Calculated properties

Gd3(BO3)2F3 (space group C2/c, #15), 155Gd Mössbauer spectrum | r²SCAN | ⟨δ⟩ relative to the SmPd3 source 0.60 mm/s
Ta2NiTe5 (space group Cmcm) | HSE06 | calculated band gap 0.00 eV
Gd2AuAl6Si4 (space group R-3m, #166) | r²SCAN | ħω_p (intraband, unscreened) 3.96 eV | smallest principal Drude plasma energy ħω_p 1.50 eV | energy of the lowest plasmon mode 15.54 eV | solar absorptance of an opaque sample 49 % | visible light transmission (VLT) through a 10 nm film 24 % | hyperbolic window width 0.25 eV
CsK(SH)2 (space group Pm, #6) | r2SCAN+rVV10 shifted to the HSE06 gap | long-wavelength refractive index 1.70 | high-frequency dielectric constant ε_∞ 2.89 | refractive index at a wavelength of 589 nm 1.74 | long-wavelength birefringence 0.007 | birefringence at 589 nm 0.015 | Abbe value 27
CrTiNbO6 (space group P42nm, #102) | HSE06 | size of the largest magnetic moment inside any chromium atomic sphere 2.45 μ_B
ordered Ga0.5Al0.5Te (space group Pnma, #62) | r2SCAN+rVV10 | B_0 28 GPa
ZrCuZn5 (space group P4/mmm, #123) | r²SCAN | volume-normalised absorption cross-section of a small spherical particle in water over 400–700 nm 16 μm²/μm³ | volume-normalised absorption cross-section of a small spherical particle in water over 700–1350 nm 8.3 μm²/μm³
V4SnC2P (space group P-6m2, #187) | r²SCAN | slope of ln(magnetic moment) vs. ln(volume) 5.92 | bulk modulus 182 GPa
Mn2InCr3Se8 (space group R-3m, #166) | r²SCAN | average atomic basin volume of manganese from Bader analysis 15.7 Å³ | average atomic basin volume of indium from Bader analysis 16.1 Å³ | average atomic basin volume of chromium from Bader analysis 11.0 Å³ | average atomic basin volume of selenium from Bader analysis 29.5 Å³
Ba2PO3N (space group Pnma) | r²SCAN | E_form -2.61 eV atom⁻¹
DyNi4As2 (space group P42/mnm) | r²SCAN (remark: 4f levels left out) | calculated band gap 0.00 eV
C2H12Br4HgN6 (space group C2/c, #15) | r2SCAN+rVV10 shifted to the HSE06 gap | optical absorption edge at 1 μm⁻¹ (direct transitions only) 4.07 eV | calculated offset of the absorption onset above the band gap 0.04 eV | optical absorption edge at 10 μm⁻¹ (direct transitions only) 4.31 eV | direct contribution to the absorption coefficient at 589 nm 0.00 per μm | ideal PCE at 0.5 μm absorber thickness (direct transitions only) 0.0 %